First-principles data

Calculations on nickel stannate (NiSnO3) (No. 148) with r2SCAN+U+rVV10 yield a modulus of rigidity (G) of 84 GPa and an E of 220 GPa.